First-principles data

crystal  space group  system  method  remark  result
interstitial N near the interface of SiO2 on Si3N4  -  1.1 Å into the amorphous SiO2 from interface 2, bonded to 1 N + 1 Si at charge +1, bonded to 3 Si at charge -3  HSE06 hybrid DFT  one site in one model; includes a wider rearrangement of the stack; the defect moves or rebonds away from this site; not converged with the cell's size; an unsure charge correction; this method missed its lab check; includes rebonding  mass-weighted distortion ΔQ (-1/-3) 16.7 amu^½ Å
m-HfO2  -  Si replacing Hf adjacent to Nb replacing Hf, M_tot = 1 μ_B at q = -2, M_tot = 2 μ_B at q = -3  HISS  may be a broken-symmetry spin state; the pair isn't bound at some charges  total mass-weighted distortion ΔQ (-2/-3) 1.84 amu^½ Å; max. atomic displacement, -2/-3 0.13 Å
alpha-quartz SiO2  P3221  Mg on Si's site next to a vacancy of O, net spin 0 μB at charge 0 and 1 μB at charge -1, in a metastable form at charge -1  HSE06 hybrid DFT  -  total mass-weighted distortion ΔQ (0/-1) 10.46 amu^½ Å; max. atomic displacement, 0/-1 1.02 Å
β-Si3N4  P63/m  Ge on Si's site next to Ge on Si's site, net spin 0 μB at charge 0 and 1 μB at charge -1  HSE06 hybrid DFT  one charge is never the lowest (negative U); the pair isn't bound at some charges  total mass-weighted distortion ΔQ (0/-1) 2.72 amu^½ Å; max. atomic displacement, 0/-1 0.25 Å
zinc blende GaAs  -  vacancy on the As sublattice adjacent to N replacing As, spin-polarized, total moment 1 μB at charge state 0 and 0 μB at charge state -1, not the lowest-energy structure but a metastable one at charge state 0  r2SCAN meta-GGA  one charge is never the lowest (negative U)  total mass-weighted distortion ΔQ (0/-1) 10.26 amu^½ Å; max. atomic displacement, 0/-1 0.93 Å
diamond cubic Si  -  Mn in an interstitial position adjacent to a substitutional B atom, M_tot = 5 μ_B at q = +1, M_tot = 4 μ_B at q = 0  DD-r²SCAN  -  total mass-weighted distortion ΔQ (+1/0) 0.90 amu^½ Å; max. atomic displacement, +1/0 0.06 Å
wurtzite AlN  No. 186  H in an interstitial position adjacent to B replacing Al, M_tot = 0 μ_B at q = +1, M_tot = 1 μ_B at q = 0  HISS  one charge is never the lowest (negative U)  total mass-weighted distortion ΔQ (+1/0) 1.20 amu^½ Å; max. atomic displacement, +1/0 0.19 Å
O vacancy near the SiO2/Si0.75Ge0.25(110) interface, with Si0.75Ge0.25 strained to Si  -  at a depth of 0.3 Å in amorphous SiO2 from interface 1, 2-fold coordinated by Si  HSE06 hybrid DFT  one site in one model; one charge is only metastable; includes a wider rearrangement of the stack; this method missed its lab check; includes rebonding  mass-weighted distortion ΔQ (0/-2) 15.8 amu^½ Å